Ag₂InGeSe₄ in Pmn2₁, orthorhombic / r2SCAN+rVV10 / Vzz(Ge): -1.48 ×10²¹ V/m² / asymmetry parameter η of the Ge EFG tensor: 0.02 / Ge quadrupolar coupling magnitude: 7.02 MHz / highest Ge NQR frequency: 1.17 MHz
YPd₃Ge₂ in P6₃/mmc, hexagonal / r2SCAN meta-GGA / Vzz(Y): -2.45 ×10²¹ V/m² / asymmetry parameter η of the Y EFG tensor: 0.00 / Vzz(Ge): 5.32 ×10²¹ V/m² / asymmetry parameter η of the Ge EFG tensor: 0.00 / Ge quadrupolar coupling magnitude: 25.2 MHz / highest Ge NQR frequency: 4.20 MHz